We ran PBEsol on rescaled r2SCAN geometries on helium trapped by the silicon vacancy in vanadium disilicide (VSi2) (P6222) (remark: not checked against measurements) and found that its log10 of the vacancy-to-host-atom ratio at which half of the helium is trapped at 100 °C is -41.8, its log10 of the vacancy-to-host-atom ratio at which half of the helium is trapped at 400 °C is -23.3 and its log10 of the vacancy-to-host-atom ratio at which half of the helium is trapped at 800 °C is -14.6.